IrCuCdH6 in C2; r²SCAN + spin-orbit coupling; energy separation of the spin-split valence bands: 49 meV; SOC-induced conduction-band spin splitting: 170 meV
Cs2LiRhCl6 in P-3m1; r²SCAN + spin-orbit coupling; energy separation of the spin-split valence bands: 0.00 meV; coefficient α of the SOC-induced valence-band spin splitting: 0.00 eV Å; SOC-induced conduction-band spin splitting: 0.00 meV; conduction band spin splitting parameter α_c: 0.00 eV Å